Crystal; Symmetry; System; Theory; Remark; Axial ⁹¹Zr hyperfine coupling b (A∥ = a + 2b) [MHz]
monoclinic zirconia; P21/c; chlorine atom occupying an oxygen lattice site paired with a calcium atom occupying a zirconium lattice site, charge 0, spin 1/2, on the O site with 3 Zr at a mean 2.09 Å, about C1 symmetry, nucleus: Zr with 7 O at 2.05 to 2.25 Å, 4.5 Å from the atom with the most spin; DD-PBE0 on HSE06 geometries; "this charge is never the stable one; the isotropic part lacks core polarization"; -1.71
HZO (HfZrO4); Pc; lanthanum atom occupying a hafnium lattice site paired with an aluminum atom occupying a zirconium lattice site, polar orthorhombic phase, Hf and Zr in alternate (001) planes, charge -1, spin 1/2, about C1 symmetry, nucleus: Zr with 7 O at 2.02 to 2.36 Å, 3.66 Å from the atom with the most spin; PBEsol on HSE06 geometries; "this charge is never the stable one; the isotropic part lacks core polarization"; -1.43